[PBE+D3(BJ)] GeSe₂ (P3̄m1), atomically thin sheet, 3 layers thick: E_vac − E_F = 5.54 eV
[GGA-PBE] PtGe₂ (Pnnm), (100) surface plane, 11.5 Å thick layer: E_vac − E_F = 4.73 eV